Computed values

When β-cristobalite-like CO2 is calculated with DD-RSH-CAM, the calculated band gap is 12.48 eV.

We ran HSEsol on Sr2ScGaO5 (Ima2) and found that its calculated band gap is 4.53 eV.

We ran r2SCAN on tetragonal strontium calcium ruthenium silicide SrCa2Ru4Si4 (I4mm) and found that its calculated band gap is 0.00 eV.

When TaRh4 (I4/m) is calculated with r2SCAN, the calculated band gap is 0.00 eV.

We ran r2SCAN+rVV10 on orthorhombic thallium zinc chloride Tl2ZnCl4 (Pnma) and found that its calculated band gap is 4.38 eV.

We ran HSE06 on cubic Cs2SiF6 (Fm-3m) and found that its calculated band gap is 9.56 eV.

When rhombohedral ordered Hg0.75Cd0.25SnB2O6 (R-3) is calculated with DD-r2SCANH with spin-orbit coupling, the calculated band gap is 5.05 eV.

When CdI2-type Zn(OH)2 is calculated with r2SCAN+rVV10, the calculated band gap is 3.14 eV.